First-principles data

crystal, space group, system, theory, theoretical band gap [eV]
Nb3Ti, No. 225, -, PBEsol+SOC, 0.0
GeSi5N8, F-43m, at 6 GPa, GW (G₀W₀@r²SCAN), 5.2